First-principles data

Compound  Space group  Case  Functional  Remark  Principal ⁴⁷Ti hyperfine value (smallest in size) [MHz]  Principal ⁴⁷Ti hyperfine value (middle in size) [MHz]  Principal ⁴⁷Ti hyperfine value (largest in size) [MHz]  Core-polarization part of the isotropic ⁴⁷Ti hyperfine coupling [MHz]
cubic boron nitride (BN)  F-43m, No. 216  Ti incorporated on the B sublattice, charge -1, spin 1, about Td symmetry, nucleus: Ti with 4 N at 1.89 Å, part of the defect and with the most spin  HSE06 hybrid DFT  transition-metal guests' couplings missed their lab check; much of the isotropic part may be the PAW potential's error; the orbital term is left out, and may be large  31.4  31.4  31.4  47.1
antiferrodistortive strontium titanate  -  Rh incorporated on the Ti sublattice, charge 0, spin 1/2, about C1 symmetry, nucleus: Ti with 6 O at 1.87 to 2.04 Å, 3.95 Å from the atom with the most spin  HSE06 hybrid DFT  hardly checked against measurements for such a metal; some of the distortion may be the host's own  0.74  0.74  0.80  -0.16
rock salt magnesium oxide  -  B incorporated on the Mg sublattice paired with Ti incorporated on the Mg sublattice, charge 0, spin 3/2, about C1 symmetry, nucleus: Ti with 6 O at 2.08 to 2.26 Å, part of the defect and with the most spin  HSE06 hybrid DFT  transition-metal guests' couplings missed their lab check; a state with opposed spins is lower; the ground state is unsure; much of the isotropic part may be the PAW potential's error; the orbital term is left out, and may be large  16.4  31.3  31.7  33.5
rutile TiO2  P42/mnm  Mg on Ti's site next to Mg on Ti's site, charge -1, spin 1/2, about C1 symmetry, nucleus: Ti with 6 O at 1.73 to 2.14 Å, 3.98 Å from the atom with the most spin  HSE06 hybrid DFT  this charge is never the stable one  -0.59  -0.64  -1.33  -0.02